At the transition-state theory on CCSD(T)//PBE0-D3(BJ) level, the gas-phase reaction Ag(Me-amd) + H2O → Ag(OH) + HMe-amd (Me-amd: N,N'-dimethylacetamidinato) (remark: not checked against measurements; the saddle lies below the separated products; the reactants first form a complex; the barrier from the reactants' complex may be much higher) shows a log10(k′/s⁻¹), with k′ the pseudo-first-order rate constant at 100 Pa co-reactant and 200 °C of 1.3, a log10(k′/s⁻¹), with k′ the pseudo-first-order rate constant at 100 Pa co-reactant and 300 °C of 2.4 and a log10(k′/s⁻¹), with k′ the pseudo-first-order rate constant at 100 Pa co-reactant and 400 °C of 3.2.

At the transition-state theory on CCSD(T)//PBE0-D3(BJ) level, the gas-phase reaction TaEt5 + HF → TaEt4F + C2H6 (remark: not checked against measurements; the reactants first form a complex; the barrier from the reactants' complex may be much higher) shows a log10(k′/s⁻¹), with k′ the pseudo-first-order rate constant at 100 Pa co-reactant and 200 °C of 2.2, a log10(k′/s⁻¹), with k′ the pseudo-first-order rate constant at 100 Pa co-reactant and 300 °C of 2.2 and a log10(k′/s⁻¹), with k′ the pseudo-first-order rate constant at 100 Pa co-reactant and 400 °C of 2.2.

At the transition-state theory on r2SCAN-D4//PBE0-D3(BJ) level, the gas-phase reaction AsH2(tBu) + NH3 → AsH(tBu)(NH2) + H2 (remark: not checked against measurements; the barrier from the reactants' complex may be much higher) shows a log10(k′/s⁻¹), with k′ the pseudo-first-order rate constant at 100 Pa co-reactant and 200 °C of -21.6, a log10(k′/s⁻¹), with k′ the pseudo-first-order rate constant at 100 Pa co-reactant and 300 °C of -17.5 and a log10(k′/s⁻¹), with k′ the pseudo-first-order rate constant at 100 Pa co-reactant and 400 °C of -14.5.

According to transition-state theory on CCSD(T)//PBE0-D3(BJ), the gas-phase reaction Ga(tBu)3 + H2O → Ga(tBu)2(OH) + isobutane (remark: not checked against measurements; the barrier from the reactants' complex may be much higher) has a log10(k′/s⁻¹), with k′ the pseudo-first-order rate constant at 100 Pa co-reactant and 200 °C of -2.9, a log10(k′/s⁻¹), with k′ the pseudo-first-order rate constant at 100 Pa co-reactant and 300 °C of -2.0 and a log10(k′/s⁻¹), with k′ the pseudo-first-order rate constant at 100 Pa co-reactant and 400 °C of -1.3.

According to transition-state theory on ωB97M(2)//PBE0-D3(BJ), the gas-phase reaction ScBr3 + H2O → ScBr2(OH) + HBr (remark: not checked against measurements; the saddle lies below the separated products; the reactants first form a complex; the barrier from the reactants' complex may be much higher) has a log10(k′/s⁻¹), with k′ the pseudo-first-order rate constant at 100 Pa co-reactant and 200 °C of 4.8, a log10(k′/s⁻¹), with k′ the pseudo-first-order rate constant at 100 Pa co-reactant and 300 °C of 5.3 and a log10(k′/s⁻¹), with k′ the pseudo-first-order rate constant at 100 Pa co-reactant and 400 °C of 5.6.

According to transition-state theory on ωB97M-V//PBE0-D3(BJ), the gas-phase reaction MoO2(tBu-amd)2 + H2 → MoO2H(tBu-amd) + HtBu-amd (tBu-amd: N,N'-di-tert-butylacetamidinato) (remark: not checked against measurements) has a log10(k′/s⁻¹), with k′ the pseudo-first-order rate constant at 100 Pa co-reactant and 200 °C of -14.0, a log10(k′/s⁻¹), with k′ the pseudo-first-order rate constant at 100 Pa co-reactant and 300 °C of -10.9 and a log10(k′/s⁻¹), with k′ the pseudo-first-order rate constant at 100 Pa co-reactant and 400 °C of -8.8.

At the transition-state theory on PBE0-D3(BJ) level, the gas-phase reaction TiI4 + H2 → TiHI3 + HI (remark: not checked against measurements; the saddle lies below the separated products) shows a log10(k′/s⁻¹), with k′ the pseudo-first-order rate constant at 100 Pa co-reactant and 200 °C of -12.4, a log10(k′/s⁻¹), with k′ the pseudo-first-order rate constant at 100 Pa co-reactant and 300 °C of -9.3 and a log10(k′/s⁻¹), with k′ the pseudo-first-order rate constant at 100 Pa co-reactant and 400 °C of -7.2.

At the transition-state theory on CCSD(T)//PBE0-D3(BJ) level, the gas-phase reaction B(OiPr)3 + HF → BF(OiPr)2 + iPrOH (remark: not checked against measurements; the barrier from the reactants' complex may be much higher) shows a log10(k′/s⁻¹), with k′ the pseudo-first-order rate constant at 100 Pa co-reactant and 200 °C of -5.5, a log10(k′/s⁻¹), with k′ the pseudo-first-order rate constant at 100 Pa co-reactant and 300 °C of -4.1 and a log10(k′/s⁻¹), with k′ the pseudo-first-order rate constant at 100 Pa co-reactant and 400 °C of -3.0.

At the transition-state theory on PBE0-D3(BJ) level, the gas-phase reaction Fe(dmap)2 + H2O → Fe(OH)(dmap) + Hdmap (dmap: 1-dimethylamino-2-propoxo) (remark: not checked against measurements; the saddle lies below the separated products; a ground state's spin is unsure; the reactants first form a complex; the barrier from the reactants' complex may be much higher) shows a log10(k′/s⁻¹), with k′ the pseudo-first-order rate constant at 100 Pa co-reactant and 200 °C of 4.0, a log10(k′/s⁻¹), with k′ the pseudo-first-order rate constant at 100 Pa co-reactant and 300 °C of 4.5 and a log10(k′/s⁻¹), with k′ the pseudo-first-order rate constant at 100 Pa co-reactant and 400 °C of 4.2.

According to transition-state theory on ωB97M(2)//PBE0-D3(BJ), the gas-phase reaction SiHMe(OEt)2 + H2O → SiMe(OH)(OEt)2 + H2 (remark: not checked against measurements; the barrier from the reactants' complex may be much higher) has a log10(k′/s⁻¹), with k′ the pseudo-first-order rate constant at 100 Pa co-reactant and 200 °C of -13.5, a log10(k′/s⁻¹), with k′ the pseudo-first-order rate constant at 100 Pa co-reactant and 300 °C of -10.9 and a log10(k′/s⁻¹), with k′ the pseudo-first-order rate constant at 100 Pa co-reactant and 400 °C of -9.0.

At the transition-state theory on ωB97M(2)//PBE0-D3(BJ) level, the gas-phase reaction Ir(iPr-amd)(CO)2 + H2 → IrH(CO)2 + HiPr-amd (iPr-amd: N,N'-diisopropylacetamidinato) (remark: not checked against measurements; the saddle lies below the separated products; oxidative addition wasn't searched) shows a log10(k′/s⁻¹), with k′ the pseudo-first-order rate constant at 100 Pa co-reactant and 200 °C of -11.7, a log10(k′/s⁻¹), with k′ the pseudo-first-order rate constant at 100 Pa co-reactant and 300 °C of -7.7 and a log10(k′/s⁻¹), with k′ the pseudo-first-order rate constant at 100 Pa co-reactant and 400 °C of -5.0.

According to transition-state theory on ωB97M(2)//PBE0-D3(BJ), the gas-phase reaction MgMe2 + NH3 → MgMe(NH2) + CH4 (remark: not checked against measurements; the barrier from the reactants' complex may be much higher) has a log10(k′/s⁻¹), with k′ the pseudo-first-order rate constant at 100 Pa co-reactant and 200 °C of 1.0, a log10(k′/s⁻¹), with k′ the pseudo-first-order rate constant at 100 Pa co-reactant and 300 °C of 1.5 and a log10(k′/s⁻¹), with k′ the pseudo-first-order rate constant at 100 Pa co-reactant and 400 °C of 1.8.

According to transition-state theory on ωB97M-V//PBE0-D3(BJ), the gas-phase reaction Ru(EtCp)Et(CO)2 + H2 → Ru(EtCp)H(CO)2 + C2H6 (remark: not checked against measurements; oxidative addition wasn't searched) has a log10(k′/s⁻¹), with k′ the pseudo-first-order rate constant at 100 Pa co-reactant and 200 °C of -17.9, a log10(k′/s⁻¹), with k′ the pseudo-first-order rate constant at 100 Pa co-reactant and 300 °C of -14.0 and a log10(k′/s⁻¹), with k′ the pseudo-first-order rate constant at 100 Pa co-reactant and 400 °C of -11.3.

According to transition-state theory on ωB97M(2)//PBE0-D3(BJ), the gas-phase reaction Si(nPr)Cl3 + HF → SiFCl3 + C3H8 (remark: not checked against measurements; the barrier from the reactants' complex may be much higher) has a log10(k′/s⁻¹), with k′ the pseudo-first-order rate constant at 100 Pa co-reactant and 200 °C of -17.3, a log10(k′/s⁻¹), with k′ the pseudo-first-order rate constant at 100 Pa co-reactant and 300 °C of -13.9 and a log10(k′/s⁻¹), with k′ the pseudo-first-order rate constant at 100 Pa co-reactant and 400 °C of -11.4.

At the transition-state theory on ωB97M(2)//PBE0-D3(BJ) level, the gas-phase reaction Al(NEt2)3 + H2O → Al(NEt2)2(OH) + HNEt2 (remark: not checked against measurements; the saddle lies below the separated products; the reactants first form a complex; the barrier from the reactants' complex may be much higher) shows a log10(k′/s⁻¹), with k′ the pseudo-first-order rate constant at 100 Pa co-reactant and 300 °C of 6.2 and a log10(k′/s⁻¹), with k′ the pseudo-first-order rate constant at 100 Pa co-reactant and 400 °C of 5.6.

At the transition-state theory on CCSD(T)//PBE0-D3(BJ) level, the gas-phase reaction Si(nPr)(OMe)3 + HF → Si(nPr)F(OMe)2 + MeOH (remark: not checked against measurements; the barrier from the reactants' complex may be much higher) shows a log10(k′/s⁻¹), with k′ the pseudo-first-order rate constant at 100 Pa co-reactant and 200 °C of -4.7, a log10(k′/s⁻¹), with k′ the pseudo-first-order rate constant at 100 Pa co-reactant and 300 °C of -3.5 and a log10(k′/s⁻¹), with k′ the pseudo-first-order rate constant at 100 Pa co-reactant and 400 °C of -2.7.

At the transition-state theory on r2SCAN-D4//PBE0-D3(BJ) level, the gas-phase reaction Al(OiPr)3 + H2S → Al(OiPr)2(SH) + iPrOH (remark: not checked against measurements; the saddle lies below the separated products; the reactants first form a complex; the barrier from the reactants' complex may be much higher) shows a log10(k′/s⁻¹), with k′ the pseudo-first-order rate constant at 100 Pa co-reactant and 200 °C of 6.2, a log10(k′/s⁻¹), with k′ the pseudo-first-order rate constant at 100 Pa co-reactant and 300 °C of 5.6 and a log10(k′/s⁻¹), with k′ the pseudo-first-order rate constant at 100 Pa co-reactant and 400 °C of 5.1.

According to transition-state theory on r2SCAN-D4//PBE0-D3(BJ), the gas-phase reaction TiCp(NMe2)3 + H2 → TiCpH(NMe2)2 + HNMe2 (remark: not checked against measurements) has a log10(k′/s⁻¹), with k′ the pseudo-first-order rate constant at 100 Pa co-reactant and 200 °C of -9.5, a log10(k′/s⁻¹), with k′ the pseudo-first-order rate constant at 100 Pa co-reactant and 300 °C of -7.3 and a log10(k′/s⁻¹), with k′ the pseudo-first-order rate constant at 100 Pa co-reactant and 400 °C of -5.7.

According to transition-state theory on CCSD(T)//PBE0-D3(BJ), the gas-phase reaction TiCl4 + SiH4 → TiHCl3 + SiH3Cl (remark: not checked against measurements) has a log10(k′/s⁻¹), with k′ the pseudo-first-order rate constant at 100 Pa co-reactant and 200 °C of -10.2, a log10(k′/s⁻¹), with k′ the pseudo-first-order rate constant at 100 Pa co-reactant and 300 °C of -7.8 and a log10(k′/s⁻¹), with k′ the pseudo-first-order rate constant at 100 Pa co-reactant and 400 °C of -6.0.

According to transition-state theory on ωB97M-V//PBE0-D3(BJ), the gas-phase reaction Hf(MeCp)2Me(OMe) + HF → Hf(MeCp)MeF(OMe) + MeCpH (remark: not checked against measurements; the barrier from the reactants' complex may be much higher) has a log10(k′/s⁻¹), with k′ the pseudo-first-order rate constant at 100 Pa co-reactant and 200 °C of -2.8, a log10(k′/s⁻¹), with k′ the pseudo-first-order rate constant at 100 Pa co-reactant and 300 °C of -1.9 and a log10(k′/s⁻¹), with k′ the pseudo-first-order rate constant at 100 Pa co-reactant and 400 °C of -1.3.

According to transition-state theory on CCSD(T)//PBE0-D3(BJ), the gas-phase reaction Se(NEt2)2 + H2O → Se(NEt2)(OH) + HNEt2 (remark: not checked against measurements; the barrier from the reactants' complex may be much higher) has a log10(k′/s⁻¹), with k′ the pseudo-first-order rate constant at 100 Pa co-reactant and 200 °C of -12.2, a log10(k′/s⁻¹), with k′ the pseudo-first-order rate constant at 100 Pa co-reactant and 300 °C of -9.7 and a log10(k′/s⁻¹), with k′ the pseudo-first-order rate constant at 100 Pa co-reactant and 400 °C of -7.9.

According to transition-state theory on r2SCAN-D4//PBE0-D3(BJ), the gas-phase reaction Ti(OtBu)4 + HF → TiF(OtBu)3 + tBuOH (remark: not checked against measurements; the reactants first form a complex; the barrier from the reactants' complex may be much higher) has a log10(k′/s⁻¹), with k′ the pseudo-first-order rate constant at 100 Pa co-reactant and 200 °C of 5.3, a log10(k′/s⁻¹), with k′ the pseudo-first-order rate constant at 100 Pa co-reactant and 300 °C of 4.7 and a log10(k′/s⁻¹), with k′ the pseudo-first-order rate constant at 100 Pa co-reactant and 400 °C of 4.2.

According to transition-state theory on r2SCAN-D4//PBE0-D3(BJ), the gas-phase reaction AlEt2Cl + NH3 → AlEtCl(NH2) + C2H6 (remark: not checked against measurements; the barrier from the reactants' complex may be much higher) has a log10(k′/s⁻¹), with k′ the pseudo-first-order rate constant at 100 Pa co-reactant and 200 °C of 2.8, a log10(k′/s⁻¹), with k′ the pseudo-first-order rate constant at 100 Pa co-reactant and 300 °C of 2.7 and a log10(k′/s⁻¹), with k′ the pseudo-first-order rate constant at 100 Pa co-reactant and 400 °C of 2.7.

At the transition-state theory on PBE0-D3(BJ) level, the gas-phase reaction PI3 + NH3 → PI2(NH2) + HI (remark: not checked against measurements; the barrier from the reactants' complex may be much higher) shows a log10(k′/s⁻¹), with k′ the pseudo-first-order rate constant at 100 Pa co-reactant and 200 °C of -0.1, a log10(k′/s⁻¹), with k′ the pseudo-first-order rate constant at 100 Pa co-reactant and 300 °C of 0.4 and a log10(k′/s⁻¹), with k′ the pseudo-first-order rate constant at 100 Pa co-reactant and 400 °C of 0.8.